crystal, space group, case, theory, remark, "binding energy Eb between the vacancy and the He interstitial (zero-point vibrations omitted, positive if binding is favourable) [eV]", "He–vacancy binding energy (relative to interstitial He, positive for attraction, with r2SCAN ZPE correction) [eV]"
Mo3Si, "Pm-3n, no. 223", "one He atom captured by the Si monovacancy, He with 2 Mo and 4 Si neighbors, one Mo having left its site to become an antisite on the Si sublattice", RPBE on rescaled r²SCAN geometries, not checked against measurements, 3.26, 3.27